formula, symmetry, system, functional, conduction band minimum below the vacuum level [eV]
BaCa2P2, P-3m1, "(10-11) surface plane, 10.8 Å film", optB88-vdW, 1.88
Ga2SiS, I-42d, "(110) surface plane, 5.9 Å film", PBEsol+D3(BJ), 4.85